According to HSE06 on r2SCAN geometries, an In atom (bonded to 5 O; 3.33 Å from the defect) at interstitial H (charge -1; as a hydroxyl; nearest metals In at 2.5 Å, In at 2.6 Å, Zn at 2.6 Å, Zn at 2.8 Å and In at 2.9 Å) in amorphous indium gallium zinc oxide with an atomic ratio of In:Ga:Zn = 1:1:2 (remark: such values missed their lab check, which had only other elements; a learned potential made the glass; metals trap two of the electrons, and in HSE06 such forms are almost never as stable as charge +1) has a ¹¹⁵In quadrupole coupling C_Q (eQV_zz/h) of -233 MHz. At the HSE06 ΔSCF on r2SCAN+rVV10 geometries level, a C atom (in C2H6N; bonded to 3 H and N; one of 2 alike) of the adsorbed product of the step Hf(NMe2)4 → Hf(NMe2)3* + NMe2* on bare, unpassivated (-111) surface of the monoclinic polymorph of ZrO2 (coverage 0.75 per nm²) (remark: not checked against measurements; the product may have lower forms) shows a C 1s core-electron binding energy shift (ΔCEBE) relative to C coordinated by 3 H and one N in the free TDMAH molecule of -1.24 eV.